DFT results

formula & symmetry & system & functional & formation energy from the elements [eV per atom] & lab value \\
\hline
NbO$_{4}$Pd & I4/mcm & - & r2SCAN meta-GGA & -1.75 & - \\
Pd$_{2}$Rh & P$\bar{3}$m1 & - & r2SCAN meta-GGA & 0.03 & - \\
barium carbide & Cmcm & - & r2SCAN meta-GGA & -0.01 & BaC2 (I4/mmm): formation enthalpy -74.9 kJ/mol (298.15 K) \\
GeRe$_{3}$ & Pm$\bar{3}$n & - & r2SCAN meta-GGA & 0.51 & - \\
Ag$_{2}$AsIn & Pmm2 & - & r2SCAN+rVV10 & -0.05 & - \\
O$_{6}$Sb$_{2}$TiZn & P2$_{1}$/c & - & r2SCAN+rVV10 & -1.91 & - \\
Na$_{4}$SSe$_{4}$W & P2$_{1}$ & - & r2SCAN meta-GGA & -0.95 & - \\
In2O & P21/m & - & r2SCAN meta-GGA & -0.91 & - \\
C$_{2}$Fe$_{2}$Y & Fddd & - & r2SCAN meta-GGA & -0.12 & - \\
ZnAlGeN3 & Pna21 & - & r2SCAN meta-GGA & -0.76 & - \\
In$_{3}$N$_{2}$Sr$_{2}$ & C2/m & - & r2SCAN meta-GGA & -0.50 & - \\
AgCrIr$_{2}$ & C2/m & - & r2SCAN meta-GGA & -0.08 & - \\
BCoMnO$_{5}$ & P2$_{1}$/c & - & r2SCAN+U & -1.84 & - \\
Zr2TiO6 & P21/c & - & r2SCAN meta-GGA & -3.58 & - \\
Ga$_{3}$LuO$_{6}$ & P2$_{1}$/c & - & r2SCAN meta-GGA & -2.48 & - \\
Sc2SiSe5 & C2/m & - & r2SCAN+rVV10 & -1.37 & - \\
Ag$_{2}$Nb$_{2}$S$_{5}$ & Cmcm & - & r2SCAN+rVV10 & -0.73 & - \\
NbSn$_{2}$Ti & Pm & - & r2SCAN meta-GGA & -0.24 & - \\
Cu3Si2Bi3 & P21/c & - & r2SCAN+rVV10 & 0.05 & - \\
MgAl2Se4 & I-4 & - & r2SCAN meta-GGA & -1.17 & - \\
Au$_{5}$Cs$_{4}$Rb & P4/mmm & - & r2SCAN meta-GGA & -0.36 & - \\
Fe$_{3}$MnTa$_{2}$ & R$\bar{3}$m & - & r2SCAN meta-GGA & -0.09 & - \\
S$_{5}$Sb$_{2}$Zn$_{2}$ & Pnma & non-spin-polarized & r2SCAN+rVV10 & -0.54 & - \\
O$_{6}$SiTi$_{2}$ & P1 & - & r2SCAN meta-GGA & -3.18 & - \\
CoI$_{7}$TiY & C2/m & - & r2SCAN+U+rVV10 & -1.02 & - \\
CoMn$_{3}$Ta$_{2}$ & P6$_{3}$/mmc & - & r2SCAN meta-GGA & -0.13 & - \\
C$_{4}$Fe$_{8}$ScSi$_{4}$Tb$_{3}$ & C2/c & - & r2SCAN meta-GGA & -0.41 & - \\
Ir$_{2}$O$_{7}$Ti & P2$_{1}$/c & - & r2SCAN+rVV10 & -1.54 & - \\
Ca$_{2}$CoFe$_{2}$N$_{3}$ & Cc & - & r2SCAN meta-GGA & -0.58 & - \\
CCa$_{3}$Se & P6$_{3}$mc & - & r2SCAN meta-GGA & -0.97 & - \\
Li$_{2}$N$_{5}$Ti$_{2}$V & P$\bar{1}$ & - & r2SCAN meta-GGA & -1.36 & - \\
Hf$_{3}$MgN$_{5}$Na & Cm & - & r2SCAN meta-GGA & -1.62 & - \\